DFT results

When a Be-for-Zr substitution in baddeleyite (zirconia) (charge -1, spin 1/2, about C1 symmetry, nucleus: Zr with 7 O at 2.04 to 2.27 Å, 2.27 Å from the atom with the most spin) is calculated with DD-PBE0 on HSE06 geometries (remark: this charge is never the stable one; the isotropic part is numerically unsure by about 3 MHz; the isotropic part lacks core polarization), the isotropic ⁹¹Zr hyperfine coupling a is 6.19 MHz.